r2SCAN+rVV10 predicts that AgCa2Hg2O6Y (P2_1/m) has a volume of 16.2 Å³/atom.
r²SCAN predicts that B9Mn8Si2V (Cmcm) has a volume of 8.7 Å³/atom.
r2SCAN+rVV10 gives a (031)-oriented intermetallic Pt3InSn5 surface (Imm2) a surface energy of 0.82 J/m2.
r²SCAN gives the tungsten arsenide WAs2 (C2/m) a shear modulus of 95 GPa and a Young's modulus of 239 GPa.